Computed values

formula	space group	case	method	remark	result
RhSi	P213	free-standing 0.81 nm thick (111) film, 12 atomic layers, unlike faces with the top one Rh-terminated and cut 0.81 Å above the next Si layer, 300 K, current along [1-21]	RPBE on rescaled r²SCAN geometries	not checked against measurements; very sensitive to the Fermi level	ballistic conductance per width (Fermi level shifted by -0.2 eV) 2.76 G₀/nm; ballistic conductance per width (Fermi level shifted by -0.1 eV) 3.66 G₀/nm; ballistic conductance per width (Fermi level shifted by +0.1 eV) 1.02 G₀/nm; ballistic conductance per width (Fermi level shifted by +0.2 eV) 0.150 G₀/nm
cubic RuAl (ruthenium monoaluminide)	Pm-3m	freestanding 1.12-nm-thick (111)-oriented thin film, 13 atomic layers, both faces Al-terminated, with 6.5 Cl atoms/nm² adsorbed in an ordered layer on the top face, 300 K, current along [10-1]	DFT-r2SCAN	not checked against measurements	ballistic conductance per width (Fermi level shifted by -0.2 eV) 12.1 G₀/nm; ballistic conductance per width (Fermi level shifted by -0.1 eV) 11.4 G₀/nm; ballistic conductance per width (Fermi level shifted by +0.1 eV) 9.72 G₀/nm; ballistic conductance per width (Fermi level shifted by +0.2 eV) 8.74 G₀/nm
cubic Ir (iridium)	Fm-3m	freestanding 2.32-nm-thick (110)-oriented thin film, 17 atomic layers, 300 K, current along [001]	DFT-r2SCAN	not checked against measurements	ballistic conductance per width 38.5 G₀/nm; ballistic conductance per cross-sectional area 1.29 ×10¹⁵ S/m²; ratio to the bulk's ballistic conductance per area 0.637; ratio to the bulk's conductivity (at the same constant relaxation time) 0.373
hexagonal MoP (molybdenum monophosphide)	P-6m2	freestanding 0.49-nm-thick (11-20)-oriented thin film, 3 atomic layers, 300 K, current along [0001]	DFT-r2SCAN	not checked against measurements	ballistic conductance per width (Fermi level shifted by -0.2 eV) 1.99 G₀/nm; ballistic conductance per width (Fermi level shifted by -0.1 eV) 1.47 G₀/nm; ballistic conductance per width (Fermi level shifted by +0.1 eV) 2.38 G₀/nm; ballistic conductance per width (Fermi level shifted by +0.2 eV) 2.65 G₀/nm
cubic Cu (copper)	Fm-3m	freestanding 1.07-nm-thick (100)-oriented thin film, 6 atomic layers, with 7.8 H atoms/nm² adsorbed in an ordered layer on the top face, 300 K, current along [001]	DFT-r2SCAN	not checked against measurements	ballistic conductance per width (Fermi level shifted by -0.2 eV) 8.49 G₀/nm; ballistic conductance per width (Fermi level shifted by -0.1 eV) 9.11 G₀/nm; ballistic conductance per width (Fermi level shifted by +0.1 eV) 10.6 G₀/nm; ballistic conductance per width (Fermi level shifted by +0.2 eV) 10.5 G₀/nm
Ru	P63/mmc	free-standing 1.88 nm thick (10-10) film, 16 atomic layers, both faces Ru-terminated and cut 0.78 Å above the next layer, 300 K, current along [0001]	RPBE on rescaled r²SCAN geometries	not checked against measurements; functionals differ widely on its moments	ballistic conductance per width 27.0 G₀/nm; ballistic conductance per cross-sectional area 1.10 ×10¹⁵ S/m²; ratio to the bulk's ballistic conductance per area 0.670; ratio to the bulk's conductivity (at the same constant relaxation time) 0.426; share of the ballistic conductance in the majority spin channel 53 %
tetragonal TaAs (tantalum monoarsenide)	I41md	freestanding 0.45-nm-thick (112)-oriented thin film, 4 atomic layers, unlike faces with the top one Ta-terminated, 300 K, current along [1-10]	DFT-r2SCAN	not checked against measurements; gapped, so only thermal carriers conduct and the value is very unsure	ballistic conductance per width 0.0397 G₀/nm; ballistic conductance per cross-sectional area 0.0068 ×10¹⁵ S/m²; ratio to the bulk's ballistic conductance per area 0.156; ratio to the bulk's conductivity (at the same constant relaxation time) 0.0563
orthorhombic NiSi (nickel monosilicide)	Pnma	freestanding 0.67-nm-thick (010)-oriented thin film, 4 atomic layers, 300 K, current along [100]	RPBE on rescaled r²SCAN geometries	not checked against measurements	ballistic conductance per width (Fermi level shifted by -0.2 eV) 5.03 G₀/nm; ballistic conductance per width (Fermi level shifted by -0.1 eV) 5.83 G₀/nm; ballistic conductance per width (Fermi level shifted by +0.1 eV) 5.12 G₀/nm; ballistic conductance per width (Fermi level shifted by +0.2 eV) 4.67 G₀/nm
RhAl	Pm-3m	free-standing 1.89 nm thick (110) film, 9 atomic layers, 300 K, current along [1-10]	DFT-r2SCAN	not checked against measurements	ballistic conductance per width 8.18 G₀/nm; ballistic conductance per cross-sectional area 0.335 ×10¹⁵ S/m²; ratio to the bulk's ballistic conductance per area 0.813; ratio to the bulk's conductivity (at the same constant relaxation time) 0.699
cubic Au (gold)	Fm-3m	freestanding 0.44-nm-thick (110)-oriented thin film, 3 atomic layers, 300 K, current along [001]	RPBE on rescaled r²SCAN geometries	not checked against measurements	ballistic conductance per width 4.94 G₀/nm; ballistic conductance per cross-sectional area 0.860 ×10¹⁵ S/m²; ratio to the bulk's ballistic conductance per area 1.03; ratio to the bulk's conductivity (at the same constant relaxation time) 0.803
TaN	P-6m2	free-standing 1.3 nm thick (0001) film, 9 atomic layers, both faces Ta-terminated, 300 K, current along [1-100]	RPBE on rescaled r²SCAN geometries	not checked against measurements; functionals differ widely on its moments	ballistic conductance per width 8.55 G₀/nm; ballistic conductance per cross-sectional area 0.506 ×10¹⁵ S/m²; ratio to the bulk's ballistic conductance per area 12.2; ratio to the bulk's conductivity (at the same constant relaxation time) 10.7
cubic Mo (molybdenum)	Im-3m	freestanding 2.28-nm-thick (111)-oriented thin film, 25 atomic layers, 300 K, current along [10-1]	RPBE on rescaled r²SCAN geometries	not checked against measurements	ballistic conductance per width (Fermi level shifted by -0.2 eV) 16.7 G₀/nm; ballistic conductance per width (Fermi level shifted by -0.1 eV) 14.9 G₀/nm; ballistic conductance per width (Fermi level shifted by +0.1 eV) 14.9 G₀/nm; ballistic conductance per width (Fermi level shifted by +0.2 eV) 14.8 G₀/nm
TiSi2	Cmcm	free-standing 0.46 nm thick (110) film, 8 atomic layers, both faces Si-terminated and cut 0.40 Å above the next Si layer, 300 K, current along [1-10]	PBEsol on rescaled r²SCAN geometries	not checked against measurements	ballistic conductance per width (Fermi level shifted by -0.2 eV) 1.80 G₀/nm; ballistic conductance per width (Fermi level shifted by -0.1 eV) 3.10 G₀/nm; ballistic conductance per width (Fermi level shifted by +0.1 eV) 3.82 G₀/nm; ballistic conductance per width (Fermi level shifted by +0.2 eV) 2.97 G₀/nm
cubic Al3Sc (scandium trialuminide)	Pm-3m	freestanding 1.02-nm-thick (100)-oriented thin film, 5 atomic layers, both faces Al-terminated, with 6 Cl atoms/nm² adsorbed in an ordered layer on the top face, 300 K, current along [010]	DFT-r2SCAN	not checked against measurements	ballistic conductance per width (Fermi level shifted by -0.2 eV) 6.03 G₀/nm; ballistic conductance per width (Fermi level shifted by -0.1 eV) 5.47 G₀/nm; ballistic conductance per width (Fermi level shifted by +0.1 eV) 6.38 G₀/nm; ballistic conductance per width (Fermi level shifted by +0.2 eV) 7.08 G₀/nm
Ta	Im-3m	free-standing 0.5 nm thick (100) film, 3 atomic layers, 300 K, current along [001]	PBEsol + non-self-consistent spin-orbit coupling on rescaled r²SCAN geometries	not checked against measurements	ballistic conductance per width (Fermi level shifted by -0.2 eV) 8.35 G₀/nm; ballistic conductance per width (Fermi level shifted by -0.1 eV) 7.72 G₀/nm; ballistic conductance per width (Fermi level shifted by +0.1 eV) 4.27 G₀/nm; ballistic conductance per width (Fermi level shifted by +0.2 eV) 3.38 G₀/nm
cubic Rh (elemental rhodium)	Fm-3m	freestanding 1.76-nm-thick (111)-oriented thin film, 8 atomic layers, with 8 H atoms/nm² adsorbed in an ordered layer on the top face, 300 K, current along [1-21]	PBEsol on rescaled r²SCAN geometries	not checked against measurements; functionals differ widely on its moments	ballistic conductance per width (Fermi level shifted by -0.2 eV) 39.9 G₀/nm; ballistic conductance per width (Fermi level shifted by -0.1 eV) 38.4 G₀/nm; ballistic conductance per width (Fermi level shifted by +0.1 eV) 39.2 G₀/nm; ballistic conductance per width (Fermi level shifted by +0.2 eV) 38.3 G₀/nm
cubic PtAl	P213	freestanding 1.22-nm-thick (100)-oriented thin film, 10 atomic layers, both faces Al/Pt-terminated and cut 0.92 Å above the next Al/Pt layer, 300 K, current along the less conductive in-plane <100> axis	PBEsol on rescaled r²SCAN geometries	not checked against measurements	ballistic conductance per width 5.00 G₀/nm; ballistic conductance per cross-sectional area 0.318 ×10¹⁵ S/m²; ratio to the bulk's ballistic conductance per area 1.53; ratio to the bulk's conductivity (at the same constant relaxation time) 1.46
cubic RuSi (ruthenium monosilicide)	Pm-3m	freestanding 1.09-nm-thick (111)-oriented thin film, 13 atomic layers, both faces Si-terminated, 300 K, current along [10-1]	DFT-r2SCAN	not checked against measurements	ballistic conductance per width (Fermi level shifted by -0.2 eV) 8.57 G₀/nm; ballistic conductance per width (Fermi level shifted by -0.1 eV) 7.90 G₀/nm; ballistic conductance per width (Fermi level shifted by +0.1 eV) 6.72 G₀/nm; ballistic conductance per width (Fermi level shifted by +0.2 eV) 6.19 G₀/nm
hexagonal Os (osmium)	P63/mmc	freestanding 1.19-nm-thick (10-10)-oriented thin film, 10 atomic layers, both faces Os-terminated and cut 0.79 Å above the next layer, 300 K, current along [0001]	PBEsol + non-self-consistent spin-orbit coupling on rescaled r²SCAN geometries	not checked against measurements; functionals differ widely on its moments	ballistic conductance per width 12.9 G₀/nm; ballistic conductance per cross-sectional area 0.843 ×10¹⁵ S/m²; ratio to the bulk's ballistic conductance per area 0.605; ratio to the bulk's conductivity (at the same constant relaxation time) 0.327
cubic CoSi2 (cobalt disilicide)	Fm-3m	freestanding 0.71-nm-thick (100)-oriented thin film, 5 atomic layers, both faces Si-terminated, with 7.1 N atoms/nm² adsorbed in an ordered layer on the top face, 300 K, current along [011]	PBEsol on rescaled r²SCAN geometries	not checked against measurements	ballistic conductance per width (Fermi level shifted by -0.2 eV) 4.83 G₀/nm; ballistic conductance per width (Fermi level shifted by -0.1 eV) 4.54 G₀/nm; ballistic conductance per width (Fermi level shifted by +0.1 eV) 4.59 G₀/nm; ballistic conductance per width (Fermi level shifted by +0.2 eV) 4.72 G₀/nm
cubic Ag (metallic silver)	Fm-3m	freestanding 0.24-nm-thick (111)-oriented thin film, 1 atomic layer, 300 K, current along [1-21]	RPBE on rescaled r²SCAN geometries	not checked against measurements	ballistic conductance per width (Fermi level shifted by -0.2 eV) 2.75 G₀/nm; ballistic conductance per width (Fermi level shifted by -0.1 eV) 2.79 G₀/nm; ballistic conductance per width (Fermi level shifted by +0.1 eV) 2.87 G₀/nm; ballistic conductance per width (Fermi level shifted by +0.2 eV) 2.90 G₀/nm
tetragonal WSi2 (tungsten silicide)	I4/mmm	freestanding 1.82-nm-thick (110)-oriented thin film, 8 atomic layers, 300 K, current along [1-1-1]	DFT-r2SCAN	not checked against measurements	ballistic conductance per width 7.68 G₀/nm; ballistic conductance per cross-sectional area 0.327 ×10¹⁵ S/m²; ratio to the bulk's ballistic conductance per area 2.15; ratio to the bulk's conductivity (at the same constant relaxation time) 0.966
cubic W (wolfram)	Im-3m	freestanding 1.19-nm-thick (111)-oriented thin film, 13 atomic layers, 300 K, current along [10-1]	RPBE on rescaled r²SCAN geometries	not checked against measurements	ballistic conductance per width (Fermi level shifted by -0.2 eV) 8.35 G₀/nm; ballistic conductance per width (Fermi level shifted by -0.1 eV) 7.07 G₀/nm; ballistic conductance per width (Fermi level shifted by +0.1 eV) 6.83 G₀/nm; ballistic conductance per width (Fermi level shifted by +0.2 eV) 5.86 G₀/nm
cubic IrAl	Pm-3m	freestanding 2.96-nm-thick (110)-oriented thin film, 14 atomic layers, 300 K, current along [001]	PBEsol + non-self-consistent spin-orbit coupling on rescaled r²SCAN geometries	not checked against measurements	ballistic conductance per width 15.4 G₀/nm; ballistic conductance per cross-sectional area 0.402 ×10¹⁵ S/m²; ratio to the bulk's ballistic conductance per area 1.23; ratio to the bulk's conductivity (at the same constant relaxation time) 1.01
hexagonal WC (tungsten monocarbide)	P-6m2	freestanding 2.98-nm-thick (0001)-oriented thin film, 21 atomic layers, both faces W-terminated, 300 K, current along [1-100]	PBEsol + non-self-consistent spin-orbit coupling on rescaled r²SCAN geometries	not checked against measurements	ballistic conductance per width (Fermi level shifted by -0.2 eV) 15.6 G₀/nm; ballistic conductance per width (Fermi level shifted by -0.1 eV) 14.6 G₀/nm; ballistic conductance per width (Fermi level shifted by +0.1 eV) 11.5 G₀/nm; ballistic conductance per width (Fermi level shifted by +0.2 eV) 10.7 G₀/nm
tetragonal NbAs (niobium monoarsenide)	I41md	freestanding 1.18-nm-thick (001)-oriented thin film, 8 atomic layers, unlike faces with the top one Nb-terminated, with 8.3 H atoms/nm² adsorbed in an ordered layer on the top face, 300 K, current along the less conductive in-plane <100> axis	PBEsol on rescaled r²SCAN geometries	not checked against measurements; functionals differ widely on its moments	ballistic conductance per width (Fermi level shifted by -0.2 eV) 5.59 G₀/nm; ballistic conductance per width (Fermi level shifted by -0.1 eV) 5.31 G₀/nm; ballistic conductance per width (Fermi level shifted by +0.1 eV) 3.73 G₀/nm; ballistic conductance per width (Fermi level shifted by +0.2 eV) 2.28 G₀/nm
orthorhombic TiSi (titanium monosilicide)	Pnma	freestanding 0.65-nm-thick (100)-oriented thin film, 8 atomic layers, both faces Ti-terminated and cut 0.86 Å above the next Si layer, 300 K, current along [001]	RPBE on rescaled r²SCAN geometries	not checked against measurements; very sensitive to the Fermi level	ballistic conductance per width 0.682 G₀/nm; ballistic conductance per cross-sectional area 0.0804 ×10¹⁵ S/m²; ratio to the bulk's ballistic conductance per area 0.342; ratio to the bulk's conductivity (at the same constant relaxation time) 0.149
cubic NiSi2 (nickel disilicide)	Fm-3m	freestanding 3.05-nm-thick (110)-oriented thin film, 16 atomic layers, 300 K, current along [001]	RPBE on rescaled r²SCAN geometries	not checked against measurements	ballistic conductance per width (Fermi level shifted by -0.2 eV) 17.6 G₀/nm; ballistic conductance per width (Fermi level shifted by -0.1 eV) 19.2 G₀/nm; ballistic conductance per width (Fermi level shifted by +0.1 eV) 21.2 G₀/nm; ballistic conductance per width (Fermi level shifted by +0.2 eV) 23.2 G₀/nm
cubic Pt (platinum)	Fm-3m	freestanding 0.23-nm-thick (111)-oriented thin film, 1 atomic layer, 300 K, current along [10-1]	RPBE on rescaled PBEsol geometries	not checked against measurements	ballistic conductance per width 7.62 G₀/nm; ballistic conductance per cross-sectional area 2.56 ×10¹⁵ S/m²; ratio to the bulk's ballistic conductance per area 1.27; ratio to the bulk's conductivity (at the same constant relaxation time) 1.83
cubic NiAl (nickel monoaluminide)	Pm-3m	freestanding 3.06-nm-thick (111)-oriented thin film, 37 atomic layers, both faces Al-terminated, 300 K, current along [1-21]	PBEsol on rescaled r²SCAN geometries	not checked against measurements	ballistic conductance per width 28.3 G₀/nm; ballistic conductance per cross-sectional area 0.717 ×10¹⁵ S/m²; ratio to the bulk's ballistic conductance per area 0.683; ratio to the bulk's conductivity (at the same constant relaxation time) 0.598
tetragonal MoSi2 (moly disilicide)	I4/mmm	freestanding 0.78-nm-thick (001)-oriented thin film, 6 atomic layers, both faces Si-terminated and cut 1.29 Å above the next Mo layer, with 9.7 F atoms/nm² adsorbed in an ordered layer on the top face, 300 K, current along [110]	DFT-r2SCAN	not checked against measurements	ballistic conductance per width 4.99 G₀/nm; ballistic conductance per cross-sectional area 0.494 ×10¹⁵ S/m²; ratio to the bulk's ballistic conductance per area 4.39; ratio to the bulk's conductivity (at the same constant relaxation time) 3.32
cubic Al (aluminium)	Fm-3m	freestanding 0.4-nm-thick (100)-oriented thin film, 2 atomic layers, 300 K, current along [001]	DFT-r2SCAN	not checked against measurements	ballistic conductance per width (Fermi level shifted by -0.2 eV) 9.08 G₀/nm; ballistic conductance per width (Fermi level shifted by -0.1 eV) 9.10 G₀/nm; ballistic conductance per width (Fermi level shifted by +0.1 eV) 9.12 G₀/nm; ballistic conductance per width (Fermi level shifted by +0.2 eV) 9.14 G₀/nm